Simulation summary

Mo$_3$TiSe$_2$Te$_6$ in P3m1, neutral molybdenum-site vacancy (V$_{Mo}$) (site 3 of 3), 36-atom cell by rev-vdW-DF2 => D(E) averaged from about 0.4 eV below to about 0.4 eV above E$_F$ 0.517 states/eV per atom